Computed values

Crystal, Symmetry, System, Functional, Remark, Result
CaTi2O5, Pbam, "Ca on Ti's site, site 4h at 0.12 0.64 0.5", r2SCAN with HSE06 band edges, -, number of unpaired electrons in the +4 charge state 2; number of unpaired electrons in the +3 charge state 1; number of unpaired electrons in the -1 charge state 1; number of unpaired electrons in the -2 charge state 0.00
Mg3Se2S, Cc, "N incorporated on the Se sublattice (NSe), at (0.38, 0.25, 0.63), Wyckoff 4a", r2SCAN+rVV10 with HSE06 band edges, -, number of unpaired electrons in the 0 charge state 1; number of unpaired electrons in the -1 charge state 0.00
YAgMgF6, P4_2nm, Zr incorporated on the Y sublattice (ZrY), r2SCAN with HSE06 band edges, -, number of unpaired electrons in the +1 charge state 0.00; number of unpaired electrons in the 0 charge state 1; number of unpaired electrons in the -1 charge state 0.00
Ba3HfF10, Cmcm, Ba-on-Hf antisite (BaHf), r2SCAN with HSE06 band edges, -, number of unpaired electrons in the 0 charge state 2; number of unpaired electrons in the -1 charge state 1; number of unpaired electrons in the -2 charge state 0.00
I-Cu2WS4, -, Nb incorporated on the W sublattice (NbW), r2SCAN+rVV10 with HSE06 band edges, -, number of unpaired electrons in the 0 charge state 1; number of unpaired electrons in the -1 charge state 0.00
Na2B12I12, P-1, "missing I atom (VI), Wyckoff site 2i, x = 0.33, y = 0.49, z = 0.24", r2SCAN+rVV10 with HSE06 band edges, -, number of unpaired electrons in the +1 charge state 0.00; number of unpaired electrons in the 0 charge state 1; number of unpaired electrons in the -1 charge state 0.00
Y2ScN3, Immm, "missing N atom (VN), crystallographic position 4j, x/a = 0.5, y/b = 0, z/c = 0.16", r2SCAN with HSE06 band edges, "further charges may be stable; By its imaginary polar vibration the perfect crystal would distort at 0 K, and these numbers are for the undistorted form; Its formation energy is below zero at every Fermi level, so either the crystal takes up this defect in bulk, or a competing phase that would limit it isn't listed", number of unpaired electrons in the +3 charge state 0.00; number of unpaired electrons in the +2 charge state 1
K2Sn(NH2)6, R-3, Ba on K's site, r2SCAN with HSE06 band edges, further charges may be stable, number of unpaired electrons in the +1 charge state 0.00; number of unpaired electrons in the 0 charge state 1
Na2Mg2NiH6, Pnma, "H vacancy, site 8d at 0.22 0.48 0.87", r2SCAN with HSE06 band edges, -, number of unpaired electrons in the +1 charge state 0.00; number of unpaired electrons in the 0 charge state 1; number of unpaired electrons in the -1 charge state 0.00
Li8Nb2O9, P-1, "Cl incorporated on the O sublattice (ClO), Wyckoff site 2i, x = 0.42, y = 0.36, z = 0.06", r2SCAN with HSE06 band edges, further charges may be stable, number of unpaired electrons in the +1 charge state 0.00; number of unpaired electrons in the 0 charge state 1
chalcopyrite MgSiAs2, I-42d, Si-on-Mg antisite (SiMg), r2SCAN with HSE06 band edges, -, number of unpaired electrons in the +2 charge state 0.00; number of unpaired electrons in the +1 charge state 1; number of unpaired electrons in the 0 charge state 0.00
Zn2TeSe, I-42d, Te-on-Zn antisite (TeZn), r2SCAN+rVV10 with HSE06 band edges, -, number of unpaired electrons in the +2 charge state 0.00; number of unpaired electrons in the +1 charge state 1; number of unpaired electrons in the 0 charge state 0.00; number of unpaired electrons in the -1 charge state 1; number of unpaired electrons in the -2 charge state 0.00
CdTe, -, Cr incorporated on the Cd sublattice (CrCd), r2SCAN+rVV10 with HSE06 band edges, -, number of unpaired electrons in the +1 charge state 3; number of unpaired electrons in the 0 charge state 4; number of unpaired electrons in the -1 charge state 5
YNiSb, F-43m, Y vacancy, r2SCAN with HSE06 band edges, -, number of unpaired electrons in the 0 charge state 3; number of unpaired electrons in the -1 charge state 2; number of unpaired electrons in the -2 charge state 1
Cu(C4H4N2)(SCN), P2_1, "missing N atom (VN), at (0.13, 0.93, 0.42), Wyckoff 2a", r2SCAN+rVV10 with HSE06 band edges, -, number of unpaired electrons in the 0 charge state 1; number of unpaired electrons in the -1 charge state 0.00
Li3AlF6, Pna21, interstitial Al, r2SCAN with HSE06 band edges, further charges may be stable, number of unpaired electrons in the +3 charge state 0.00; number of unpaired electrons in the +1 charge state 0.00; number of unpaired electrons in the 0 charge state 1; number of unpaired electrons in the -1 charge state 0.00; number of unpaired electrons in the -2 charge state 1; number of unpaired electrons in the -3 charge state 0.00